Calculated properties

When Pt₃TiSi₃Ge [Pm, no. 6] is calculated with HSE, the DOS near E_F (about ±0.4 eV) is 0.365 states/eV per atom.

When the neutral point defect Cᵢ in Si₂C [P2/m, no. 10] (24-atom cell) is calculated with r²SCAN, the DOS near E_F (about ±0.4 eV) is 0.142 states/eV per atom.